Calculated properties

We ran r²SCAN+rVV10 with HSE06 band edges on orthorhombic MoO$_{3}$ (100)/trigonal Se (10-10) and found that its valence offset (film less substrate) is -2.98 eV and its conduction offset (film less substrate) is -1.36 eV.
When R-3c Al2O3(01-12) on Pnma BaI2(001), fit 2 is calculated with r²SCAN+rVV10 with HSE06 band edges, the valence offset (film less substrate) is -1.90 eV and the conduction offset (film less substrate) is 2.40 eV.
We ran r²SCAN+rVV10 with HSE06 band edges on cubic perovskite KMgH$_{3}$ (100)/cubic ZnSe (100), fit 2 and found that its valence offset (film less substrate) is 0.0233 eV and its conduction offset (film less substrate) is 1.30 eV.
When cubic CsAu (110)/hexagonal MoTe$_{2}$ (0001), fit 2 is calculated with r²SCAN+rVV10 with HSE06 band edges, the valence offset (film less substrate) is 0.767 eV and the conduction offset (film less substrate) is 0.629 eV.
When 4H SiC (0001)B/hexagonal MoTe$_{2}$ (0001), fit 2 is calculated with r²SCAN+rVV10 with HSE06 band edges, the valence offset (film less substrate) is 0.00818 eV and the conduction offset (film less substrate) is 1.94 eV.
When trirutile-type Bi$_{2}$MgO$_{6}$ (100)/SiO$_{2}$ (001) (I-42d) is calculated with r²SCAN+rVV10 with HSE06 band edges, the valence offset (film less substrate) is 0.218 eV and the conduction offset (film less substrate) is -6.54 eV.
We ran r²SCAN+rVV10 with HSE06 band edges on orthorhombic PbO (100)/orthorhombic MgB$_{7}$ (011) and found that its valence offset (film less substrate) is -1.07 eV and its conduction offset (film less substrate) is -0.321 eV.
We ran r²SCAN+rVV10 with HSE06 band edges on wolframite-type ZnWO$_{4}$ (110)/rhombohedral B (11-20) and found that its valence offset (film less substrate) is -3.97 eV and its conduction offset (film less substrate) is -1.68 eV.
We ran r²SCAN+rVV10 with HSE06 band edges on cubic CdF$_{2}$ (110)/tetragonal BaAu$_{2}$O$_{4}$ (112) and found that its valence offset (film less substrate) is -3.15 eV and its conduction offset (film less substrate) is -0.929 eV.
When SiO$_{2}$ (100) (I-42d)/rhombohedral Al$_{2}$O$_{3}$ (01-12), fit 2 is calculated with r²SCAN+rVV10 with HSE06 band edges, the valence offset (film less substrate) is -0.849 eV and the conduction offset (film less substrate) is -1.22 eV.
When cubic antiperovskite Ca$_{3}$PN (110)/cubic BaSnO$_{3}$ (110), fit 2 is calculated with r²SCAN+rVV10 with HSE06 band edges, the valence offset (film less substrate) is 2.81 eV and the conduction offset (film less substrate) is 1.85 eV.
When 4H SiC (11-20)/orthorhombic Sr$_{2}$Ge (100) is calculated with r²SCAN+rVV10 with HSE06 band edges, the valence offset (film less substrate) is -0.914 eV and the conduction offset (film less substrate) is 1.44 eV.
When orthorhombic La$_{2}$TiO$_{5}$ (001)/cubic ZnSe (110) is calculated with r²SCAN+rVV10 with HSE06 band edges, the valence offset (film less substrate) is -1.90 eV and the conduction offset (film less substrate) is 0.848 eV.
When Fd-3m Ge(111) on R3m InSe(0001) is calculated with r²SCAN+rVV10 with HSE06 band edges, the valence offset (film less substrate) is 0.839 eV and the conduction offset (film less substrate) is 0.386 eV.
We ran r²SCAN+rVV10 with HSE06 band edges on cubic Cu$_{3}$TaSe$_{4}$ (100)/cubic LaAlO$_{3}$ (100) and found that its valence offset (film less substrate) is 1.25 eV and its conduction offset (film less substrate) is -1.22 eV.
When cubic PtP$_{2}$ (100)/orthorhombic LaYO$_{3}$ (100) is calculated with r²SCAN+rVV10 with HSE06 band edges, the valence offset (film less substrate) is 2.53 eV and the conduction offset (film less substrate) is -2.07 eV.
When P42/mnm GeO2(100) on P3121 BaZnO2(10-10), fit 2 is calculated with r²SCAN+rVV10 with HSE06 band edges, the valence offset (film less substrate) is -2.38 eV and the conduction offset (film less substrate) is -2.61 eV.
When cubic Li$_{2}$S (110)/cubic GaAs (110) is calculated with r²SCAN+rVV10 with HSE06 band edges, the valence offset (film less substrate) is -2.28 eV and the conduction offset (film less substrate) is 0.738 eV.
When tetragonal CuAlS$_{2}$ (110)/cubic HfO$_{2}$ (110) is calculated with r²SCAN+rVV10 with HSE06 band edges, the valence offset (film less substrate) is 3.29 eV and the conduction offset (film less substrate) is 0.994 eV.
We ran r²SCAN+rVV10 with HSE06 band edges on tetragonal NaMgAs (001)/cubic ZnGa$_{2}$O$_{4}$ (100) and found that its valence offset (film less substrate) is 3.82 eV and its conduction offset (film less substrate) is 1.15 eV.
When Fm-3m Li2Se(111) on Fd-3m Si(111) is calculated with r²SCAN+rVV10 with HSE06 band edges, the valence offset (film less substrate) is -2.08 eV and the conduction offset (film less substrate) is 0.478 eV.
When F-43m ZnS(110) on Pnma GdScO3(100) is calculated with r²SCAN+rVV10 with HSE06 band edges (remark: 4f levels left out), the valence offset (film less substrate) is 1.61 eV and the conduction offset (film less substrate) is -1.26 eV.
We ran r²SCAN+rVV10 with HSE06 band edges on rhombohedral CdCN$_{2}$ (01-12)/kesterite-type Cu$_{2}$ZnSnS$_{4}$ (100) and found that its valence offset (film less substrate) is -0.970 eV and its conduction offset (film less substrate) is 1.30 eV.
We ran r²SCAN+rVV10 with HSE06 band edges on R-3m RbHoS2(0001) on I4/mmm SnF4(001) (remark: 4f levels left out) and found that its valence offset (film less substrate) is 5.13 eV and its conduction offset (film less substrate) is 2.74 eV.